Computed values

| crystal | symmetry | method | remark | energy of mixing from GaN and ScN in the F-43m structure [meV/atom] |
|---|---|---|---|---|
| ordered Sc₀.₅Ga₀.₅N | No. 1 | r²SCAN+D3(BJ)-ATM | doubtful: it includes the strain energy of another functional's geometry | 69.46 |